Task: estimate the HSE06 result for Si at a Hf site in the (100) twin boundary of the monoclinic HfO2 polymorph (q = 0, boundary area per solute 1.10 nm²) (remark: not checked against measurements).
Answer: ΔW_sep per solute atom (Rice-Wang), solute at the most stable site of either fracture surface, negative for embrittlement -1.49 eV

Q: What does PBEsol give for Sn on an interfacial Si site (coincidence interface, Si-terminated CoSi2(111) / β-Si3N4(0001)) (0.49 nm² of interface per solute atom, surface cell ratio 4:1, relative rotation 0°, residual Si3N4 strain -1.2% / -1.2%) (remark: the same calculation in r2SCAN missed its lab check; an idealized interface, with no sites tried inside the Si3N4; depends on the coverage, as the cell is narrow; the fracture surfaces are metastable)?
A: The effect of solute on work of separation, per solute atom, Rice-Wang (positive = cohesion-enhancing, negative = embrittling), CoSi2-side fracture surface carrying the solute is -1.68 eV.

Task: estimate the r2SCAN result for O solute at the Σ13 (510)/[001] symmetrical tilt grain boundary of bcc W (one segregated atom for every 0.77 nm² of boundary) (remark: only its sign was checked against measurements; the fracture surfaces are metastable).
Answer: ΔW_sep per solute atom (Rice-Wang), solute at the most stable site of either fracture surface, negative for embrittlement -2.13 eV and ΔW_sep (solute at its lowest-energy fracture-surface site) -0.44 J/m^2

Q: What does RPBE give for W substituting for Ti at the coincidence interface of C54 TiSi2(001) with bcc Ta(110) (interfacial solute concentration 1 atom per 1.18 nm², surface meshes matched 6:15, azimuthal rotation 10.7°, epitaxial strains in Ta of 1.6% and 0.2%, Miller indices for a < b < c) (remark: the same calculation in r2SCAN missed its lab check; an idealized interface, with no sites tried inside the Ta; the conductor would break within itself first)?
A: The Rice-Wang change in work of separation per solute atom, solute on the Ta fracture surface (negative if embrittling) is 2.60 eV.

Q: What does r2SCAN give for Ru replacing Ni at the coincidence-site interface joining the (110) face of NiAl to the (110) face of body-centred cubic Ta (Γ = 1/0.70 atoms/nm², 2:3 interface supercell, twisted by 0°, Ta lattice strained 0.1% and 0.1%) (remark: this method missed its lab check; an idealized interface, with no sites tried inside the Ta; the conductor would break within itself first)?
A: The Rice-Wang change in work of separation per solute atom, solute on the Ta fracture surface (negative if embrittling) is 1.13 eV and the ΔW_sep per unit area, solute staying with the Ta slab on separation is 0.26 J/m^2.

Q: What does RPBE give for Mg-doped Ir(111)/bcc Ta(110) coincidence interface (Γ = 1/0.77 atoms/nm², 6:5 interface supercell, twisted by 19.5°, Ta lattice strained 0.8% and -1.3%) (remark: the same calculation in r2SCAN missed its lab check; an idealized interface, with no sites tried inside the Ta; the conductor would break within itself first)?
A: The Rice-Wang change in work of separation per solute atom, solute on the Ta fracture surface (negative if embrittling) is 0.45 eV.

Task: estimate the PBEsol result for Zn substituting for Ir at the Σ3 (112)[1-10] symmetric tilt grain boundary in CsCl-type IrAl (one solute atom per 0.88 nm²) (remark: not checked against measurements).
Answer: ΔW_sep per solute atom (Rice-Wang), solute at the most stable site of either fracture surface, negative for embrittlement -1.62 eV

Q: What does RPBE give for Ni at the coincidence interface of Rh(111) with Ti(0001) (one solute atom per 1.00 nm², matched at 16:13 surface cells, rotated by 13.9°, Ti strained by 1.6% and 1.6%) (remark: the same calculation in r2SCAN missed its lab check; an idealized interface, with no sites tried inside the Ti; a lower structure may exist; the conductor would break within itself first)?
A: The Rice-Wang change in work of separation per solute atom, solute on the Ti fracture surface (negative if embrittling) is -0.27 eV.

Q: What does r2SCAN give for Cu at the Rh(111)/TaN(0001) coincidence interface with N-terminated WC-type TaN (1.00 nm² of interface per solute atom, surface cell ratio 16:13, relative rotation 13.9°, residual TaN strain 1.5% / 1.5%) (remark: this method missed its lab check; an idealized interface, with no sites tried inside the TaN; the host has moments that may be an artifact; the fracture surfaces are metastable)?
A: The effect of solute on work of separation, per solute atom, Rice-Wang (positive = cohesion-enhancing, negative = embrittling), TaN-side fracture surface carrying the solute is 0.76 eV and the W_sep(segregated) − W_sep(clean) per unit area, solute on the TaN fracture surface is 0.12 J/m^2.

Task: estimate the RPBE result for interfacial Y in the coincidence cell of Cu(111) on Ta-terminated trigonal Ta2N(0001) (0.72 nm² of interface per solute atom, surface cell ratio 13:9, relative rotation 13.9°, residual Ta2N strain -1.2% / -1.2%) (remark: the same calculation in r2SCAN missed its lab check; an idealized interface, with no sites tried inside the Ta2N; the conductor would break within itself first).
Answer: Rice-Wang change in work of separation per solute atom, solute on the Cu fracture surface (negative if embrittling) -0.62 eV

Q: What does RPBE give for Sc at the Σ7 (321)[-111] symmetric tilt grain boundary in bcc Mo (one solute atom per 0.93 nm²) (remark: only its sign in r2SCAN was checked against measurements)?
A: The ΔW_sep per solute atom (Rice-Wang), solute at the most stable site of either fracture surface, negative for embrittlement is -0.43 eV.

Task: estimate the RPBE result for niobium at the coincidence-lattice interface of copper (111) with the nitrogen-terminated (111) face of TiN (0.66 nm² of interface per solute atom, surface cell ratio 4:3, relative rotation 30°, residual TiN strain -2.4% / -2.4%) (remark: the same calculation in r2SCAN missed its lab check; an idealized interface, with no sites tried inside the TiN; may depend strongly on the coverage; the two sides sheared, so it depends on the coverage).
Answer: Rice-Wang change in work of separation per solute atom, solute on the Cu fracture surface (negative if embrittling) 2.50 eV

Task: estimate the RPBE+D4 result for Cu_Mo substitution at the coincidence-site-lattice interface between tetragonal MoSi2(110) and a graphene bilayer (1 solute atom/0.71 nm², supercell matching 4:13 surface cells, rotation θ = 13.9°, ε(graphene) = 2.1%, 1.8%) (remark: the same calculation in r2SCAN missed its lab check; an idealized interface, with no sites tried inside the graphene).
Answer: effect of solute on work of separation, per solute atom, Rice-Wang (positive = cohesion-enhancing, negative = embrittling), MoSi2-side fracture surface carrying the solute -0.29 eV

Q: What does r2SCAN give for P at the Σ13 (431)[-111] STGB in fcc Cu (one segregated atom for every 0.98 nm² of boundary) (remark: only its sign was checked against measurements)?
A: The Rice-Wang change in work of separation per solute atom, solute left in its as-cleaved position (negative if embrittling) is -0.68 eV and the change in ideal work of separation per area, solute remaining where cleavage leaves it is -0.11 J/m^2.

Task: estimate the r2SCAN result for Ru at the coincidence interface of Mo(110) with N-terminated TiN(111) (one solute atom per 0.98 nm², matched at 14:13 surface cells, rotated by 0.8°, TiN strained by 0.2% and -2.7%) (remark: this method missed its lab check; an idealized interface, with no sites tried inside the TiN; the fracture surfaces are metastable).
Answer: Rice-Wang change in work of separation per solute atom, solute on the Mo fracture surface (negative if embrittling) -0.41 eV and ΔW_sep per unit area, solute staying with the Mo slab on separation -0.07 J/m^2

Task: estimate the r2SCAN result for Cl-doped Ru(0001)/bcc Ta(110) coincidence interface (Γ = 1/0.76 atoms/nm², 6:5 interface supercell, twisted by 19.5°, Ta lattice strained 0.2% and -1.8%) (remark: this method missed its lab check; an idealized interface, with no sites tried inside the Ta; the conductor would break within itself first).
Answer: Rice-Wang change in work of separation per solute atom, solute on the Ru fracture surface (negative if embrittling) -4.78 eV and ΔW_sep per unit area, solute staying with the Ru slab on separation -1.01 J/m^2